RPBE//rev-vdW-DF2 predicts that the reaction SiH3CH3* → CH3* + SiH3* on Si-terminated PtSi(011) (axes b < a < c) precovered with 17.7 Pt per nm² (1.58 nm² cell) (remark: not checked against measurements; an adsorbed state may be short-lived; it may split as it lands; a bond is so stretched that an adsorbate may be little more than its pieces) has a ΔEr (each adsorbed species calculated separately) of -1.06 eV.
rev-vdW-DF2 gives the reaction Ni(iPr-amd)2* → Ni(CH3CH(CH3)NC(CH3)NC(CH3)CH3)(iPr-amd)* + H* on Al/Ni-terminated NiAl(110) precovered with 21.9 Ni per nm² (1.64 nm² cell, iPr-amd: N,N'-diisopropylacetamidinate) (remark: the program warned about an electronic state) a magnitude of the imaginary frequency at the transition state in the rigid-slab approximation of 920 cm^-1, a q_ads(TS), net Bader charge of -0.44 e and a ZPE difference between transition state and initial state of -0.18 eV.
ωB97M-V//r²SCAN+rVV10 with a CCSD(T) cluster correction gives the etch step (*N)2(*NH)SiF + HF(g) + HF(g) → (*N)(*NH)SiF2 + *NH + HF(g) (HF breaking the Si-N back bond (to *N), with a second HF as the proton's relay) on β-Si3N4(0001) with 6.0 NH2 and 6.0 NH per nm² (1.50 nm² cell) (remark: not checked against measurements; a proton is already shared or passed in the adsorbed state) a co-adsorption energy of both molecules before reaction (negative if bound) of -1.36 eV.
r²SCAN+rVV10//rev-vdW-DF2 gives CCNH(ads) → CCN(ads) + H(ads) on the Pt(111) surface (remark: not checked against measurements) a ΔEr (each adsorbed species calculated separately) of -0.02 eV.
rev-vdW-DF2//r²SCAN+rVV10 gives the removal of one surface atom as ZnCl2(g) on initially bare amorphous InGaZnO4, after adsorbing 6.0 HCl per nm² (1.16 nm² cell) (remark: not checked against measurements; a rebuilt layer, which a real surface needn't reach; an upper bound; one patch of a glass that a learned potential made) a minimum removal energy over the sites sampled, any ligands coming from the surface of 2.08 eV.
harmonic transition-state theory on RPBE//rev-vdW-DF2 predicts that dissociation of adsorbed SiH3Cl into SiH2Cl* and H* on Si-terminated MoSi2(112) (tetragonal phase) bearing 2.4 (CH3)3CN per nm² (slab area 1.65 × 10⁻¹⁴ cm² per cell) (remark: the reactant is unbound in this method, so this means little) has a log10(k1/s⁻¹), forward step, T = 200 °C of -0.3, a log10(k1/s⁻¹), forward step, T = 300 °C of 1.6 and a log10(k1/s⁻¹), forward step, T = 400 °C of 3.0.
HISS predicts that Sn on Ga's site near the interface of amorphous Al2O3 on amorphous InGa3Zn2O8 (0.7 Å into the amorphous InGa3Zn2O8 from interface 1, at a site bonded to 4 O) (remark: one site in one model; one charge is only metastable; the glass itself may hold the carrier; the same calculation in HSE06 missed its lab check) has a trap energy ET − EV for the +1/0 transition, with respect to the a-InGa3Zn2O8 valence band of 4.04 eV.
ωB97M-V/C-PCM//B3LYP-D4 gives the aqueous cleavage of the Si-C bond of Si(OH)2F-CH3 (a cluster model of a low-k organosilicate) by OH⁻ with N(CH3)4⁺ (3 further explicit waters, etchant at 1 mol/L, its parts already together, associative path) (remark: this method missed its lab check; B3LYP-D4 and ωB97M-V disagree, so the saddle may be misplaced) an activation free energy at 25 °C (largest rise from the reactants or any earlier minimum) of 125.7 kJ/mol and a common logarithm of the transition-state theory (TST) rate per bond per second with 1 molar pre-associated etchant at 25 °C of -9.2.
rev-vdW-DF2 gives the band of the antisymmetric Mo-N stretch of N bonded to two C and two Mo (mixed with the skeletal bend at N bonded to two C and two Mo; one mode per cell) at the reacting site before the step NMe2* → NMe* + CH3* (earlier: NMe2 is adsorbed alone) on bare molybdenum (110) substrate (computational cell 1.1 nm² in area) a bond length averaged over the stretching bonds of 2.205 Å.
LDA predicts that polar orthorhombic (Pca21) HfO2 with Ti on 12.5% of the cation sites ((111) film at +2% biaxial strain, one quasi-random Hf28Ti4O64 cell, uniform polarization reversal through the tetragonal structure) (remark: not checked against measurements; the tetragonal structure is distorted) has a ΔEsw (switching barrier) of 59.4 meV per formula unit, an energy difference between the reversed and initial states at fixed dopant positions of 5.6 meV per formula unit and a Ps = ΔP/2 along the c axis of 51.3 μC cm⁻².
DD-PBE0 on r²SCAN geometries gives an extra Be atom in porous organosilicate glass (SiCOH) with two methyl groups to three Si (charge +2, Fermi level at mid-gap, mean over cells' lowest sites) (remark: not checked against measurements; the glass is a bond-switching model) a solution energy relative to a free Be atom of -3.26 eV.
r²SCAN+rVV10 gives O-adsorbed Ag(100) (θ = 18.1 O/nm², initially adsorbate-free surface) (periodic surface cell, 1.33 nm² in area) (remark: a rebuilt layer, which a real surface needn't reach; the slab may be too thin) a number of cleaved back bonds in the supercell of 68.
r²SCAN+rVV10 predicts that a shorted capacitor of tetragonal (P42/nmc) Hf0.5Zr0.5O2 (100) between O-ended RuO2(100) electrodes (8 cation planes thick, ordered alloy, clamped to the polar phase's lattice, pseudocubic indices, fourfold axis in the plane along the polar phase's long axis, rutile RuO2 strained to fit the film, abrupt single-domain model, at the narrower of its two interfaces) (remark: not checked against measurements; an electrode reconstructed; the film reconstructed here) has a density of atomic contacts across the interface between film-side O and electrode-side Ru of 8.8 per nm², a minimum O(film)–Ru(electrode) interatomic distance d_min of 1.94 Å, a mean interfacial bond length between film O and electrode Ru of 2.00 Å, a density of atomic contacts across the interface between film-side Zr and electrode-side O of 6.3 per nm², a minimum Zr(film)–O(electrode) interatomic distance d_min of 2.01 Å and a mean interfacial bond length between film Zr and electrode O of 2.16 Å.
r²SCAN gives the recoil ejection of OH from the surface of rearranged form of amorphous Al2O3 with OH (kick along the outward normal to the group OH as a whole, which has 1 O-Al bond to the surface and whose O lies 0.41 Å below the highest atom, 1.11 nm² cell at 0 K) (remark: not checked against measurements; a learned potential made the glass) an energy to remove a neutral OH fragment to infinity without any relaxation of 6.23 eV.
DD-r²SCAN gives P substituting for Si (P_Si) in orthorhombic Si2N2O (Cmc21) (M_tot = 1 μ_B at q = -2, M_tot = 0 μ_B at q = -3, metastable state at q = -2) (remark: it has rearranged away from the named sites; one charge is never the lowest (negative U); such values missed their lab check) an E(q = -2, Req of q = -3) − E(q = -2, Req of q = -2) of 1.01 eV, a SHR in charge state -2, from the geometry of charge state -3 of 22, an effective vibrational energy ħΩ of the charge -2 state along the -2/-3 configuration coordinate of 38 meV, an E(q = -3, Req of q = -2) − E(q = -3, Req of q = -3) of 1.07 eV, a SHR in charge state -3, from the geometry of charge state -2 of 22 and an effective vibrational energy ħΩ of the charge -3 state along the -2/-3 configuration coordinate of 42 meV.
LAK on r²SCAN geometries predicts that an H atom (neighbours Ga at 1.83 Å (which has 3 O), In at 1.86 Å (5 O), Ga at 2.11 Å (4 O); nearest O at 2.48 and 2.52 Å) at an O vacancy holding one H (charge -1; as H on metal; the missing O was bonded to 1 In and 2 Ga; nearest metals Ga at 1.3 Å, Ga at 1.8 Å, In at 2.4 Å, Ga at 3.1 Å and Ga at 3.6 Å) in amorphous oxide of In and Ga in the atomic ratio 1:5 (remark: such values missed their lab check, which had only other elements; a learned potential made the glass; the structure isn't a minimum in HSE06; it may ionize in a larger cell; metals trap two of the electrons, and in HSE06 such forms are almost never as stable as charge +1) has a C_Q (e²qQ/h) of ²H of -0.045 MHz and a quadrupole asymmetry parameter η of 0.39.
PBEsol on HSE06 geometries gives a Lu–Ti defect pair (Lu_Hf–Ti_Hf) in monoclinic HfO2 (charge +1, spin 1, about C1 symmetry, nucleus: Ti with 7 O at 1.82 to 2.22 Å, part of the defect, 2.08 Å from the atom with the most spin) (remark: transition-metal guests' couplings missed their lab check; much of the isotropic part may be the PAW potential's error; the orbital term is left out, and may be large) an A_iso(⁴⁷Ti) of 1.27 MHz.
r²SCAN + one-dimensional multiphonon theory with HSE06 coupling predicts that a Ge–vacancy defect pair (Ge_Si–v_C) in 4H-SiC (hk configuration, Si(h) and C(k) sites, total magnetic moment 0 μ_B for q = +2 and 1 μ_B for q = +1) (remark: such values missed their lab check badly, and real capture can be far faster) has a hole capture cross-section σp at room temperature via direct multiphonon emission, defect charge q = +1 before capture of 1.2e-19 cm².
HSE06+D3(BJ)//r²SCAN+rVV10 gives Mg/InP(110) (single adatom, bare surface) (remark: the same calculation in r2SCAN+rVV10 missed its lab check on metal adatoms; the adatom is metastable, as it's lower once it enters or rearranges the surface) an energy of adsorption from the free atom (negative for stable adsorption) of -1.758 eV.
r²SCAN predicts that the 13 O atoms (those within 4 Å of the defect) at an O vacancy (charge 0; the missing O was bonded to 2 In and 1 Ga; nearest metals In at 1.7 Å, In at 1.9 Å, Ga at 2.0 Å, In at 3.6 Å and In at 3.8 Å) in amorphous oxide of In and Ga in the atomic ratio 2:1 (remark: not checked against measurements; a learned potential made the glass) has a mean O 1s binding energy shift in the initial-state approximation, relative to the same atoms without the defect of -0.01 eV.
PW6B95-D3(BJ)//ωB97X-D3(BJ) predicts that the product complex of the gas-phase abstraction Ni(tmeda)Cl2 + O → Ni(CH3N(CH2)CH2CH2N(CH3)CH3)Cl2 + OH (triplet; tmeda: tetramethylethylenediamine) (remark: not checked against measurements; spin-contaminated) has an enthalpy relative to the separated reactants at 298 K of -156.9 kJ/mol.
r²SCAN+rVV10 gives the reaction OH(surface) + 1/2 Br2(g) → Br(surface) + 1/2 O2(g) + 1/2 H2(g) on GaN(10-10):OH,H (one OH per top Ga, one H per top N) with 2.0 OH nm⁻² → Br (periodic surface cell, 0.99 nm² in area) (remark: not checked against measurements) an average reaction energy from zero to this coverage of 1.30 eV.
PW6B95-D3(BJ)//ωB97X-D3(BJ) gives the pre-reaction complex of the gas-phase protolysis Ta(NH2)I4 + NH3 → Ta(NH2)2I3 + HI (total electron spin 0) (remark: not checked against measurements) an enthalpy relative to the separated reactants at 298 K of -94.6 kJ/mol.
rev-vdW-DF2 predicts that a 5-atom Cu cluster on α-cristobalite SiO2(101) with 2.4 OSiMe3 and 2.4 OH per nm² (lowest form found, unreacted with the surface) (remark: the same calculation in r2SCAN+rVV10 missed its lab check; may include a change of the surface itself; an atom lies within the surface; a cluster changed between flat and heaped in this method; the flat form isn't level) has an energy per atom above the bulk-metal reference of 1.68 eV and an Eb/n relative to isolated gas-phase atoms (positive = bound) of 1.92 eV.
RPBE on r²SCAN geometries predicts that In diffusing by the vacancy mechanism in tetragonal IrO2 (P42/mnm) (on the Ir sublattice, in a pair with one Ir vacancy) (remark: not checked against measurements; activation energies built on it missed their lab check) has a migration energy along [1-10] of 4.02 eV, an upper bound on the migration barrier within the (001) plane of 4.37 eV, an upper bound on the 3D migration barrier of 4.37 eV and an energy of the highest solute–vacancy exchange transition state above the lowest-energy solute–vacancy pair of 2.36 eV.
HSE06 on r²SCAN geometries gives a Ga atom (bonded to 5 O; 3.93 Å from the defect) at an O vacancy holding two H (charge 0; as two H on metals; the missing O was bonded to 2 Ga and 1 Zn; nearest metals Zn at 1.7 Å, Ga at 1.9 Å, Ga at 2.1 Å, Ga at 3.1 Å and Zn at 3.3 Å) in amorphous indium gallium zinc oxide with an atomic ratio of In:Ga:Zn = 1:2:1 (remark: such values missed their lab check; a learned potential made the glass) a gallium-71 quadrupolar coupling C_Q of 10.7 MHz.
optB88-vdW//rev-vdW-DF2 gives the surface step Ti(CH3)Cl3* → TiCl3* + CH3* on Si-terminated C54-TiSi2(111) with a preadsorbed Ti coverage of 17.6 nm⁻² (slab area 1.36 × 10⁻¹⁴ cm² per cell) (remark: the same calculation in rev-vdW-DF2 missed its lab check on clean surfaces' barriers; the program warned about an electronic state; it may split as it lands) an activation energy from the adsorbed reactant of 0.72 eV.
harmonic transition-state theory on rev-vdW-DF2 predicts that the reaction Cu(hfac)(vtms)* → Cu(CF3C(O)CC(CF3)O)(vtms)* + H* on Cu(111) (hfac: hexafluoroacetylacetonate, vtms: vinyltrimethylsilane, SiC5H12) (remark: this method missed its lab check on barriers) has a log10(k1/s⁻¹), forward step, T = 200 °C of -8.8, a log10(k1/s⁻¹), forward step, T = 300 °C of -5.1, a log10(k1/s⁻¹), forward step, T = 400 °C of -2.5, a lg(k_rev/s⁻¹) at 300 °C, site-normalised, unit coverages of -1.5 and a log10 of the reactive sticking coefficient at 300 °C of -12.3.
TASK predicts that N_O defect near the interface between amorphous HfO2 and the amorphous InGa3Zn2O8 beneath it (1.5 Å from interface 1 in a-InGa3Zn2O8, coordinated by 2 Ga and 1 Hf) (remark: one site in one model; a metastable level in HSE06; the glass itself may hold the carrier; includes a wider rearrangement of the stack; not converged with the cell's size; the same calculation in HSE06 missed its lab check) has a trap energy ET − EV for the +1/0 transition, with respect to the a-InGa3Zn2O8 valence band of 2.18 eV.
PBEsol on HSE06 geometries predicts that an Au–Ga defect pair (Au_Si–Ga_Si) in diamond cubic Si (charge -1, spin 1/2, about Cs symmetry, nucleus: Si with 4 Si at 2.35 to 2.37 Å, 2.36 Å from the atom with the most spin, mean of 2 alike) has a Voronoi atomic spin population ρ of 0.037 electrons.
binary-encounter-Bethe (BEB) theory on G0W0 levels//ωB97X-D3(BJ) gives gaseous Sn(vinyl)4 (name: tetravinyltin) (remark: not checked against measurements) an electron-impact total ionization cross section (TICS) at 70 eV of 25.5 Å², an electron-impact total ionization cross section (TICS) at 100 eV of 24.3 Å², an electron-impact total ionization cross section (TICS) at 200 eV of 18.8 Å², an electron-impact total ionization cross section (TICS) at 500 eV of 10.8 Å² and an electron-impact total ionization cross section (TICS) at 1000 eV of 6.46 Å².
ωB97M-V/SMD//B3LYP-D4 predicts that Zn–Te bond oxidation in Zn(OH)(H2O)2-TeH (ZnTe cluster model) by aqueous Br2 (reactants plus 3 explicit H2O, etchant conc. 1 M, multistep oxidative route) (remark: this method missed its lab check; no saddle was found, so a constrained structure stands in for it; in ωB97M-V/SMD it lies below a neighboring minimum, so is no barrier from that side; includes the metal's uptake of water; the metal may hold too few waters) has a G_rel of the second TS (Br–Br bond rupture, 25 °C, zero at the isolated reactants) of -86.4 kJ/mol and a ΔG(TS3, Te–Br formation) vs. separated reactants at 25 °C of -125.3 kJ/mol.